[r2SCAN+D3(BJ)] SiH3BrClF (space group No. 62): mean electron effective mass = 3.73 m_e
[SCAN] AlZn3ScO6 (space group No. 160): mean electron effective mass = 0.35 m_e
[GGA-PBEsol] Zn5Hg2S5Se2 (space group No. 160), +0.8% biaxial strain in the (0001) plane: mean electron effective mass = 0.09 m_e
[GGA-PBEsol] ordered PbS0.125Se0.875 (space group No. 187): mean electron effective mass = 0.22 m_e
[HSE] ZnPtY2O6 (space group No. 148): mean electron effective mass = 1.34 m_e
[rev-vdW-DF2] NbSeBr2 (space group No. 5) (remark: doubtful): mean electron effective mass = 1.15 m_e
[rVV10] C9H5N (space group P-1), at 0.5 GPa (remark: doubtful: the cell isn't fully relaxed): mean electron effective mass = 2.05 m_e
[TASK] ZrFr2H6 (space group No. 164) (remark: doubtful): mean electron effective mass = 1.89 m_e
[mBJ] ordered Ga0.875Al0.125N (space group No. 8), at 8 GPa: mean electron effective mass = 0.27 m_e
[HSE] delafossite YCuO2 (space group R-3m): mean electron effective mass = 0.67 m_e
[r2SCAN+rVV10] Hg4PbSeTe4 (space group No. 44): mean electron effective mass = 0.29 m_e
[r2SCAN+rVV10] C6Al2Cl10N2S4 (space group No. 2) (remark: doubtful): mean electron effective mass = 2.01 m_e
[TASK] Hf2Au4Se5S (space group No. 6): mean electron effective mass = 0.25 m_e
[r²SCAN] CsPbBr3 (space group P4/mbm): mean electron effective mass = 0.25 m_e
[r²SCAN] SbGaO2Se (space group No. 99): mean electron effective mass = 0.32 m_e
[MS-B86bl] orthorhombic tridymite (SiO2) (space group No. 20), +2% uniaxial strain along [100]: mean electron effective mass = 0.57 m_e; vs experimental value: SiO2 (amorphous): electron mass = 0.5 m_e (film, tunnelling effective mass, thermally grown thin oxide, Fowler-Nordheim tunnelling)